DFT results

compound	symmetry	case	functional	atomic volume [Å³ per atom]
Zr$_{5}$C$_{2}$N$_{3}$	#166	+1.2% biaxial strain in the (0001) plane	PBEsol	12.4
Sr$_{2}$BiVO$_{6}$	#87	-	MACE-MPA-0+D3(BJ) (machine-learned potential)	14.0